Computed values

r2SCAN+U gives the (0001) surface of ilmenite NiTiO3 in R-3 (on: cation) an adsorption energy of H2O on a metal or metalloid ion of -0.93 eV, an adsorption energy of NH3 on a metal or metalloid ion of -1.11 eV and an adsorption energy of H2O on a metal or metalloid ion less that of NH3 of 0.18 eV.
r2SCAN+U gives a (100) slab of TiO2(H) (on: cation) an adsorption energy of H2O on a metal or metalloid ion of -0.92 eV, an adsorption energy of NH3 on a metal or metalloid ion of -1.19 eV and an adsorption energy of H2O on a metal or metalloid ion less that of NH3 of 0.27 eV.
r2SCAN+U predicts that a cubic TiP2O7(210) slab in Pa-3 (on: cation) has an adsorption energy of H2O on a metal or metalloid ion of -3.80 eV, an adsorption energy of NH3 on a metal or metalloid ion of -3.01 eV and an adsorption energy of H2O on a metal or metalloid ion less that of NH3 of -0.79 eV.
r2SCAN+U gives a MgCoO3(001) slab in P-1 (on: cation) an adsorption energy of H2O on a metal or metalloid ion of -1.16 eV, an adsorption energy of NH3 on a metal or metalloid ion of -1.34 eV and an adsorption energy of H2O on a metal or metalloid ion less that of NH3 of 0.17 eV.
r2SCAN+U gives a ScMo2O6(10-1) slab in P21 an adsorption energy of H2O on a metal or metalloid ion of -1.37 eV, an adsorption energy of CO on a metal or metalloid ion of -0.66 eV and an adsorption energy of CO on a metal or metalloid ion less that of H2O of 0.71 eV.
r2SCAN+U gives the (001) surface of MnTi2O6 in C2/m (on: cation) an adsorption energy of H2O on a metal or metalloid ion of -1.05 eV, an adsorption energy of NH3 on a metal or metalloid ion of -1.52 eV and an adsorption energy of H2O on a metal or metalloid ion less that of NH3 of 0.47 eV.
r2SCAN+U predicts that a CuMoO4(111) slab in C2/c (on: cation) has an adsorption energy of H2O on a metal or metalloid ion of -0.44 eV, an adsorption energy of NH3 on a metal or metalloid ion of -0.80 eV and an adsorption energy of H2O on a metal or metalloid ion less that of NH3 of 0.36 eV.
r2SCAN+U gives a Ti15SiO32(101) slab in I-4m2 (on: cation) an adsorption energy of H2O on a metal or metalloid ion of -0.99 eV, an adsorption energy of NH3 on a metal or metalloid ion of -1.24 eV and an adsorption energy of H2O on a metal or metalloid ion less that of NH3 of 0.25 eV.
r2SCAN+U gives the (10-14) surface of Ni13Rh2O16 in R-3m (on: cation) an adsorption energy of H2O on a metal or metalloid ion of -1.11 eV, an adsorption energy of NH3 on a metal or metalloid ion of -1.61 eV and an adsorption energy of H2O on a metal or metalloid ion less that of NH3 of 0.50 eV.
r2SCAN+U predicts that a CoV3O9(100) slab in C2/c (on: cation) has an adsorption energy of H2O on a metal or metalloid ion of -1.15 eV, an adsorption energy of NH3 on a metal or metalloid ion of -1.52 eV and an adsorption energy of H2O on a metal or metalloid ion less that of NH3 of 0.38 eV.
r2SCAN predicts that a ZnPtO3(0001) slab in R-3 (on: cation) has an adsorption energy of H2O on a metal or metalloid ion of -0.77 eV, an adsorption energy of NH3 on a metal or metalloid ion of -1.07 eV and an adsorption energy of H2O on a metal or metalloid ion less that of NH3 of 0.30 eV.
r2SCAN+U gives a CuNiVO4(001) slab in Imma an adsorption energy of H2O on a metal or metalloid ion of -1.05 eV, an adsorption energy of CO on a metal or metalloid ion of -1.20 eV and an adsorption energy of CO on a metal or metalloid ion less that of H2O of -0.15 eV.
r2SCAN+U predicts that a beta-Ag2MoO4(100) slab (on: cation) has an adsorption energy of H2O on a metal or metalloid ion of -0.55 eV, an adsorption energy of NH3 on a metal or metalloid ion of -0.81 eV and an adsorption energy of H2O on a metal or metalloid ion less that of NH3 of 0.26 eV.
r2SCAN gives a NiTi4O10(211) slab in I41/a (on: cation) an adsorption energy of H2O on a metal or metalloid ion of -0.99 eV, an adsorption energy of NH3 on a metal or metalloid ion of -1.76 eV and an adsorption energy of H2O on a metal or metalloid ion less that of NH3 of 0.78 eV.
r2SCAN+U predicts that a CuV2O6(10-1) slab in C2/c (on: cation) has an adsorption energy of H2O on a metal or metalloid ion of -1.06 eV, an adsorption energy of NH3 on a metal or metalloid ion of -1.56 eV and an adsorption energy of H2O on a metal or metalloid ion less that of NH3 of 0.49 eV.
r2SCAN+U predicts that the (100) surface of Mn2SnO6 in Pnma (on: cation) has an adsorption energy of H2O on a metal or metalloid ion of -1.22 eV, an adsorption energy of NH3 on a metal or metalloid ion of -1.68 eV and an adsorption energy of H2O on a metal or metalloid ion less that of NH3 of 0.46 eV.
r2SCAN predicts that a RbAuTi2Nb2O10(011) slab in P21/m (on: cation) has an adsorption energy of H2O on a metal or metalloid ion of -0.81 eV, an adsorption energy of NH3 on a metal or metalloid ion of -1.02 eV and an adsorption energy of H2O on a metal or metalloid ion less that of NH3 of 0.21 eV.
r2SCAN+U predicts that a SrMoO3(021) slab in C2/m (remark: with the H2O split) has an adsorption energy of H2O on a metal or metalloid ion of -1.62 eV and an adsorption energy of CO on a metal or metalloid ion less that of H2O of 0.65 eV.
r2SCAN+U gives a HgMn6O13(001) slab in P-1 (on: cation) an adsorption energy of H2O on a metal or metalloid ion of -1.02 eV, an adsorption energy of NH3 on a metal or metalloid ion of -1.65 eV and an adsorption energy of H2O on a metal or metalloid ion less that of NH3 of 0.63 eV.
r2SCAN+U predicts that a ZnMnTeO6(0001) slab in P312 (on: cation) has an adsorption energy of H2O on a metal or metalloid ion of -1.08 eV, an adsorption energy of NH3 on a metal or metalloid ion of -1.50 eV and an adsorption energy of H2O on a metal or metalloid ion less that of NH3 of 0.42 eV.
r2SCAN gives the (001) surface of monoclinic WO3 in P21/c (on: cation) an adsorption energy of H2O on a metal or metalloid ion of -0.99 eV, an adsorption energy of NH3 on a metal or metalloid ion of -1.29 eV and an adsorption energy of H2O on a metal or metalloid ion less that of NH3 of 0.30 eV.
r2SCAN+U gives the (001) surface of CuFeMo2O8 in C2/c (on: cation) an adsorption energy of H2O on a metal or metalloid ion of -1.21 eV, an adsorption energy of NH3 on a metal or metalloid ion of -1.61 eV and an adsorption energy of H2O on a metal or metalloid ion less that of NH3 of 0.40 eV.
r2SCAN predicts that a Hf5W3O19(100) slab in P-1 (on: cation) has an adsorption energy of H2O on a metal or metalloid ion of -1.24 eV, an adsorption energy of NH3 on a metal or metalloid ion of -1.56 eV and an adsorption energy of H2O on a metal or metalloid ion less that of NH3 of 0.32 eV.
r2SCAN predicts that the (10-11) surface of Nb2O3 in R-3 (on: cation) (remark: with the H2O split) has an adsorption energy of H2O on a metal or metalloid ion of -1.69 eV and an adsorption energy of CO on a metal or metalloid ion less that of H2O of 0.75 eV.
r2SCAN+U predicts that the (110) surface of β-MnO2 in P42/mnm (on: cation) has an adsorption energy of H2O on a metal or metalloid ion of -1.55 eV, an adsorption energy of NH3 on a metal or metalloid ion of -1.82 eV and an adsorption energy of H2O on a metal or metalloid ion less that of NH3 of 0.27 eV.
r2SCAN+U predicts that a Cu2Ti3O7(1-10) slab in P-1 (on: cation) has an adsorption energy of H2O on a metal or metalloid ion of -0.94 eV, an adsorption energy of NH3 on a metal or metalloid ion of -1.23 eV and an adsorption energy of H2O on a metal or metalloid ion less that of NH3 of 0.29 eV.
r2SCAN gives a wolframite-type ScTaO4(11-1) slab (on: cation) an adsorption energy of H2O on a metal or metalloid ion of -1.49 eV, an adsorption energy of NH3 on a metal or metalloid ion of -1.35 eV and an adsorption energy of H2O on a metal or metalloid ion less that of NH3 of -0.14 eV.
r2SCAN+U predicts that an AgMo3O10(010) slab in P2/c (on: cation) has an adsorption energy of H2O on a metal or metalloid ion of -0.92 eV.
r2SCAN gives an In4HfRu(BO3)6(112) slab in P-1 (on: cation) (remark: with the H2O split) an adsorption energy of H2O on a metal or metalloid ion of -1.80 eV and an adsorption energy of CO on a metal or metalloid ion less that of H2O of -1.23 eV.
r2SCAN predicts that the (110) surface of wolframite-type GaTaO4 in P2/c (on: cation) (remark: with the H2O split) has an adsorption energy of H2O on a metal or metalloid ion of -2.46 eV and an adsorption energy of H2O on a metal or metalloid ion less that of NH3 of 0.01 eV.
r2SCAN+U predicts that a HgMoO4(110) slab in C2/c (on: cation) (remark: with the H2O split) has an adsorption energy of H2O on a metal or metalloid ion of -0.87 eV and an adsorption energy of H2O on a metal or metalloid ion less that of NH3 of 0.36 eV.
r2SCAN gives the (11-20) surface of LuRhO3 in R3c (on: cation) (remark: with the H2O split) an adsorption energy of H2O on a metal or metalloid ion of -1.56 eV and an adsorption energy of H2O on a metal or metalloid ion less that of NH3 of 0.18 eV.